formula, symmetry, case, theory, remark, result
Zn₄CdMgO₆, No. 156, +1% uniaxial strain along [1-100], PBEsol, -, a 3.308 Å; unit-cell edge length c 16.01 Å; density 5.448 g/cc; average nearest-neighbor distance 1.986 Å; minimum distance from O to its nearest neighbors 1.951 Å; first-shell O bond distance (max.) 2.216 Å
PdMo₃, No. 221, on the lattice of Mo3Ni, EAM (force field), -, G_Hill 34.23 GPa; Young's modulus (Voigt–Reuss–Hill average) 95.43 GPa; single-crystal elastic constant C11 164.3 GPa; single-crystal elastic constant C12 142.9 GPa; single-crystal elastic constant C44 70.69 GPa; Voigt-Reuss-Hill Poisson ratio ν_VRH 0.394
HfTi₂SrO₆, No. 155, at 3 GPa, SevenNet-0 (machine-learned potential), -, cell volume per atom 11.5 Å³ per atom
MoTiN₂, No. 156, -, PBE, doubtful: it includes the strain energy of another functional's geometry, ΔEf -0.96 eV per atom
monoclinic sodium nickelate, -, -1.2% biaxial strain in the (001) plane, LDA, -, magnetization M 0.25 μB per atom
GaInO₃, No. 148, -4.5% uniaxial strain along [11-20], PET-OMat-S (machine-learned potential), -, total energy per atom referenced to zero strain 14.52 meV atom⁻¹; stress along the uniaxial loading direction (positive for tension) -8.485 GPa
MgZnO2, Cm, -, PBEsol, -, a 11.71 Å; cell length b 3.270 Å; unit-cell edge length c 5.612 Å; density 4.262 g/cc; average nearest-neighbor distance 1.968 Å; angle between the a and c axes of the conventional cell 118.1 degrees
Fe₂Nb₄C, No. 227, -, PBE, -, magnetization M 0.48 μB per atom
LiCs₂SbCl₆, No. 123, -, HSE06, -, "theoretical direct gap Eg,dir 0.614 eV"
ordered Ge₀.₇₅Si₀.₂₅, No. 12, +1.6% biaxial strain in the (100) plane, r2SCAN, -, total energy per atom referenced to zero strain 6.798 meV atom⁻¹; mean in-plane stress σ∥ (positive = tensile) 2.881 GPa
Mg₃Cd₂Se₃Te₂, No. 160, -, TPSS, doubtful: it includes the strain energy of another functional's geometry, ΔEf -0.89 eV per atom
SrCaZr2O6, Imm2, -, LDA, -, "theoretical direct gap Eg,dir 3.717 eV"